At the PBE+D3(BJ) level, MoSeTe [R3m] shows a lowest zone-center optical phonon frequency (negative if imaginary) of 139.1 1/cm. According to DFT (PBEsol), Pb3BPO3 [P63/mmc] has a lowest zone-center optical phonon frequency (negative if imaginary) of 35.56 1/cm. At the SevenNet-0 (machine-learned potential) level, orthorhombic LuYIn4Ga2 [Pmm2] shows a lowest zone-center optical phonon frequency (negative if imaginary) of 43.99 1/cm. According to DFT (PBEsol), tetragonal Bi2O2Se [I4/mmm] (+0.75% uniaxial strain along [001]) has a lowest zone-center optical phonon frequency (negative if imaginary) of 57.40 1/cm. According to DFT (PBE), orthorhombic CdZnSe2 [Pmn21] has a lowest zone-center optical phonon frequency (negative if imaginary) of 37.23 1/cm. According to CHGNet 0.3.0 (machine-learned potential), a nanosheet of Ge2SSe (remark: doubtful: it relaxed to a cell whose proportions differ from the given one's by over 8%) has a lowest zone-center optical phonon frequency (negative if imaginary) of 61.24 1/cm. At the MACE-MPA-0 (machine-learned potential) level, V4Ni4GeSi3 [Pm] shows a lowest zone-center optical phonon frequency (negative if imaginary) of 110.7 1/cm. According to DFT-LDA, trigonal TiS2 [P-3m1] (+2.4% biaxial strain in the (0001) plane, other dimensions held) has a lowest zone-center optical phonon frequency (negative if imaginary) of 164.1 1/cm.